Computed values

WC predicts that the (0001) surface of FeCu2Al4 (space group R-3m) (6.6 Å film) (remark: doubtful: it includes the strain energy of another functional's geometry) has a surface energy per unit area of 1.58 J/m². SCAN+rVV10 gives the (10-10) surface of Ti6ZnAs2 (space group P-62m) (17.8 Å film) (remark: doubtful: it includes the strain energy of another functional's geometry) a surface energy per unit area of 2.23 J/m². GGA-PBEsol predicts that the (11-20) facet of CuGeU (space group P-6m2, #187) (10.2-Å-thick slab) has a surface energy per unit area of 1.75 J/m². r²SCAN+D3(BJ)-ATM predicts that the (11-20) facet of AlBaGa (space group P-6m2, #187) (8.9-Å-thick slab) has a surface energy per unit area of 0.97 J/m². DFT-LDA predicts that the (100) surface of Si2C (space group I-4m2) (9.7 Å film) (remark: doubtful: it includes the strain energy of another functional's geometry) has a surface energy per unit area of 1.65 J/m². vdW-DF3-opt2 gives the (110) facet of N₄NbTiZr₂ (space group P4mm, #99) (4.4-Å-thick slab) (remark: doubtful: it includes the strain energy of another functional's geometry) a surface energy per unit area of 1.63 J/m². GGA-PBEsol predicts that the (110) facet of N₃O₂Zr₈ (space group C2/m, #12) (5.5-Å-thick slab) has a surface energy per unit area of 1.95 J/m². GGA-PBEsol gives the (010) facet of GaLa₂NiSi₂ (space group Imm2, #44) (8.4-Å-thick slab) a surface energy per unit area of 1.41 J/m². GGA-PBEsol gives the (010) surface of Mg2C3 (space group C2/m) (7.0 Å film) a surface energy per unit area of 0.78 J/m². vdW-DF3-opt1 predicts that the (010) facet of GeTe₂Y₃ (space group C2/m, #12) (19.0-Å-thick slab) (remark: doubtful: it includes the strain energy of another functional's geometry) has a surface energy per unit area of 1.47 J/m². optPBE-vdW predicts that the (100) surface of Pd5Ag7 (space group C2/m) (19.3 Å film) (remark: doubtful: it includes the strain energy of another functional's geometry) has a surface energy per unit area of 1.22 J/m². HSEsol+SOC predicts that the (10-10) facet of Mo₅Ta (space group P-3m1, #164) (3.9-Å-thick slab) (remark: doubtful: it includes the strain energy of another functional's geometry) has a surface energy per unit area of 3.48 J/m². DFT-LDA gives the (010) surface of HgZnSSe (space group Pm) (18.1 Å film) (remark: doubtful: it includes the strain energy of another functional's geometry) a surface energy per unit area of 0.39 J/m². rMS-RPBEl predicts that the (001) facet of CsGaHg₂Te₄ (space group I222, #23) (14.1-Å-thick slab) (remark: doubtful: it includes the strain energy of another functional's geometry) has a surface energy per unit area of 0.01 J/m². r²SCAN gives the (0001) facet of NOZr₃ (space group R-3, #148) (20.8-Å-thick slab) a surface energy per unit area of 1.79 J/m². HSE predicts that the (110) facet of Co₄NiPt₄ (space group I4/mmm, #139) (11.2-Å-thick slab) (remark: doubtful: it includes the strain energy of another functional's geometry) has a surface energy per unit area of 1.19 J/m². GGA-PBEsol gives the (010) facet of BaO₅RhSr₂ (space group Immm, #71) (11.9-Å-thick slab) a surface energy per unit area of 1.37 J/m². r²SCAN predicts that the (010) facet of Ga₅InMg₆ (space group C2/m, #12) (6.4-Å-thick slab) has a surface energy per unit area of 0.76 J/m². GGA-PBEsol predicts that the (010) surface of RbGaP (space group C2/m) (9.9 Å film) has a surface energy per unit area of 0.43 J/m². HISS gives the (110) surface of Sc5MnCu4 (space group P4/mmm) (6.7 Å film) (remark: doubtful: it includes the strain energy of another functional's geometry) a surface energy per unit area of 1.39 J/m². GGA-PBEsol predicts that the (11-20) facet of AsOYZn (space group R-3m, #166) (9.8-Å-thick slab) has a surface energy per unit area of 0.86 J/m². r²SCAN gives the (10-10) facet of Ti₅V₇ (space group P-3m1, #164) (4.3-Å-thick slab) a surface energy per unit area of 2.15 J/m². r²SCAN gives the (001) surface of AlVO4 (space group C2/m) (18.1 Å film) a surface energy per unit area of 0.60 J/m². HSE predicts that the (010) facet of Ag₂GaSnSr (space group Imm2, #44) (6.7-Å-thick slab) (remark: doubtful: it includes the strain energy of another functional's geometry) has a surface energy per unit area of 0.72 J/m².